Simulation summary

the reaction Al(CH3)2Cl* + RhF6* → Al(CH3)2ClF* + RhF5* on Al/Rh-terminated RhAl(110)
functional: r²SCAN+rVV10//rev-vdW-DF2
remark: the same calculation in rev-vdW-DF2 missed its lab check; no saddle, as the path falls straight to the products; further bonds break past the saddle; the top lies below the separated reactants or products
peak energy of the proposed reaction pathway with respect to the separately adsorbed reactants: -1.43 eV